Calculated properties

Li2H2Zn2C2SeO7 [Cm, monoclinic] (two dopants in close proximity) was studied in r²SCAN+D4, where its E_int of the pair (< 0 for attraction) equals 0.059 eV.

Within r²SCAN+D3(BJ)-ATM, Sn2AgAu3In2Bi2 [P3m1, trigonal] is found to have a formation energy of 0.01 eV atom⁻¹.

Within r2SCAN, the (110) surface of Al2NP [Pmc21] (6.0 Å film) is found to have an ionization potential (IP) of 5.74 eV.

the La2Sc3(11-20) surface [R-3m, rhombohedral] (d_slab = 3.4 Å) was studied in r2SCAN, where its average distance from each atom to its closest neighbor equals 3.249 angstrom, its slab thickness between the outermost nuclei equals 2.330 angstrom and its minimum atomic pair distance r_min equals 3.072 angstrom.